[HSE06+SOC] GaAs/GaAsP (P fraction 0.625) interface grown on GaAs0.5P0.5(001): electron barrier from the first layer into the second = 0.206 eV, hole barrier from the first layer into the second = 0.364 eV, calculated first layer's gap = 1.41 eV, calculated second layer's gap = 1.98 eV